{"compound": "tetragonal ordered K0.5Cs0.5MgAs", "space_group": "P4mm, #99", "method": "GGA-PBEsol", "formation energy from the elements [eV atom⁻¹]": -0.67}
{"compound": "tetragonal Ca3PIBr2", "space_group": "P4/mmm, #123", "method": "optB88-vdW", "formation energy from the elements [eV atom⁻¹]": -1.96}
{"compound": "trigonal Hf2Ta2CN3", "space_group": "P3m1, #156", "method": "SevenNet-l3i5 (machine-learned potential)", "formation energy from the elements [eV atom⁻¹]": -1.28}
{"compound": "trigonal Pb4CdSnTe6", "space_group": "P-3m1, #164", "method": "r²SCAN", "formation energy from the elements [eV atom⁻¹]": -0.45}
{"compound": "trigonal MgZn2Se3", "space_group": "P3m1, #156", "method": "PET-OMat-S (machine-learned potential)", "formation energy from the elements [eV atom⁻¹]": -0.88}
{"compound": "orthorhombic ordered Na0.8Cs0.2I", "space_group": "Immm, #71", "method": "PET-MAD-S 1.6 (machine-learned potential)", "formation energy from the elements [eV atom⁻¹]": -1.61}
{"compound": "trigonal Hf2TiRh9", "space_group": "P-3m1, #164", "method": "GAM", "formation energy from the elements [eV atom⁻¹]": -0.63}
{"compound": "tetragonal AgCuCdGeS4", "space_group": "I-4, #82", "method": "r2SCAN+rVV10", "formation energy from the elements [eV atom⁻¹]": -0.52}
{"compound": "GaBPSb", "space_group": "I212121", "method": "LDA", "formation energy from the elements [eV atom⁻¹]": 0.03}
{"compound": "HfTiLi", "space_group": "P4/nmm", "method": "optB88-vdW", "formation energy from the elements [eV atom⁻¹]": 0.16}
{"compound": "rhombohedral CdPtH6", "space_group": "R-3, #148", "method": "GGA-PBEsol", "formation energy from the elements [eV atom⁻¹]": 0.04}
{"compound": "tetragonal BaCu2Ga2", "space_group": "I4/mmm, #139", "method": "r²SCAN", "formation energy from the elements [eV atom⁻¹]": -0.22}